compound  space group  system  method  remark  work function [eV]
Zr2TiAl3  P63/mmc  (10-10) surface, 9.3 Å film  r²SCAN  -  3.9
ordered MoSe<sub>1.5</sub>Te<sub>0.5</sub>  Pm, No. 6  free-standing 2D crystal, 3 monolayers  r²SCAN+rVV10  doubtful  5.4
Cu4LaSc (10-10)  P6/mmm  14.6 Å thick layer  HISS  -  3.8
IrN2  P21/c  (001) surface, 4.6 Å film  SCAN  doubtful  4.3